DFT-PBEsol run on antifluorite Na2S, (110) in-plane biaxial strain of +1.5% finished: D_calc = 1.853 g/cm³, average nearest-neighbor distance ⟨d_NN⟩ = 2.816 Å, shortest S–neighbor distance in the first coordination shell = 2.816 Å, first-shell S bond distance (max.) = 2.849 Å, strain perpendicular to the (110) plane = -0.963 %; vs experimental value: unstrained Na2S (Fm-3m): density 1.856 g/cm³ (293 K)